First-principles data

Ti2FeIr2PdAl2 (P-4m2) was studied in LAK (remark: doubtful: it includes the strain energy of another functional's geometry), where its formation energy equals -0.82 eV/atom. Hf3MoSi2 (Cmmm) was studied in r2SCAN meta-GGA, where its formation energy equals -0.48 eV/atom.